gaseous CH2FBr, name: bromofluoromethane / G0W0@ωB97X-D3(BJ)//ωB97X-D3(BJ) (remark: not checked against measurements) / vertical ionization energy from occupied level 8 (counted from the HOMO, degenerate levels as one): 22.6 eV / vertical ionization energy from occupied level 9 (counted from the HOMO, degenerate levels as one): 26.0 eV / vertical ionization energy from occupied level 10 (counted from the HOMO, degenerate levels as one): 38.4 eV
gaseous TeMePh, name: methyl(phenyl)tellurium / G0W0@ωB97X-D3(BJ)//ωB97X-D3(BJ) (remark: not checked against measurements) / vertical ionization energy from occupied level 8 (counted from the HOMO, degenerate levels as one): 13.4 eV / vertical ionization energy from occupied level 9 (counted from the HOMO, degenerate levels as one): 14.4 eV / vertical ionization energy from occupied level 10 (counted from the HOMO, degenerate levels as one): 14.7 eV / vertical ionization energy from occupied level 11 (counted from the HOMO, degenerate levels as one): 14.8 eV / vertical ionization energy from occupied level 12 (counted from the HOMO, degenerate levels as one): 15.1 eV / vertical ionization energy from occupied level 13 (counted from the HOMO, degenerate levels as one): 15.4 eV
gaseous TeCl(OiPr), name: chloro(isopropoxo)tellurium / G0W0@ωB97X-D3(BJ)//ωB97X-D3(BJ) (remark: not checked against measurements) / vertical ionization energy from occupied level 8 (counted from the HOMO, degenerate levels as one): 13.7 eV / vertical ionization energy from occupied level 9 (counted from the HOMO, degenerate levels as one): 14.1 eV / vertical ionization energy from occupied level 10 (counted from the HOMO, degenerate levels as one): 15.2 eV / vertical ionization energy from occupied level 11 (counted from the HOMO, degenerate levels as one): 15.7 eV / vertical ionization energy from occupied level 12 (counted from the HOMO, degenerate levels as one): 16.4 eV / vertical ionization energy from occupied level 13 (counted from the HOMO, degenerate levels as one): 19.1 eV